At the r2SCAN molecular dynamics level, the recoil ejection of Cu from the surface of O/Cu(111) at a coverage of 9.1 atoms/nm² (single MD trajectory, 7.825 eV outward normal recoil of Cu (6 Cu-Cu, 2 Cu-O surface bonds, depth 0.75 Å below the top atom), cell area 0.66 nm², 0 K) (remark: may be off, as the trajectory didn't conserve energy well) shows a ΔE_pot at 10.52 fs of 0.73 eV, a ΔE_pot at 22.64 fs of 1.74 eV, a ΔE_pot at 36.05 fs of 3.02 eV, a ΔE_pot at 48.67 fs of 3.97 eV, a ΔE_pot at 66.07 fs of 4.67 eV and a ΔE_pot at 87.07 fs of 5.41 eV. At the r2SCAN molecular dynamics level, one impact of a neutral 50 eV Ar atom on α-cristobalite SiO2(101) with 4.9 F per nm² (incident along the normal, on a line that passes 0.67 Å from F 0.9 Å above the top and 1.21 Å from Si 0.6 Å below the top, slab at 0 K, depths below the host's highest atom, negative above it) (remark: one trajectory, not a mean) shows a ΔE_pot at 0.8 fs of -0.01 eV, a ΔE_pot at 5 fs of 0.13 eV, a ΔE_pot at 9.2 fs of 1.74 eV, a ΔE_pot at 13.4 fs of 10.41 eV, a ΔE_pot at 16.1 fs of 16.09 eV and a ΔE_pot at 19.2 fs of 16.41 eV.